Simulation summary

Q: What does r²SCAN give for Ti6P (P-31m)?
A: The ρ is 4.273 g/cm^3, the mean nearest-neighbor separation is 2.358 Å, the length of lattice vector a is 5.251 Å, the cell length c is 5.178 Å and the avg. NN distance at the P site (6 neighbors) is 2.358 Å.

Q: What does r2SCAN+rVV10 give for MgIn2SiO6 (R-3)?
A: The mean atomic volume is 10.1 Å³ per atom.

Q: What does LDA (VWN) give for Hf2ZrCN2 (P3m1)?
A: The electronic DOS in a window of about ±0.2 eV centered on the Fermi energy is 0.278 states/eV per atom.

Q: What does r²SCAN give for In3AlSbP3 (Pmm2)?
A: The length of lattice vector a is 4.231 Å, the length of lattice vector b is 8.387 Å, the cell length c is 5.972 Å, the ρ is 4.593 g/cm^3 and the mean nearest-neighbor separation is 2.501 Å.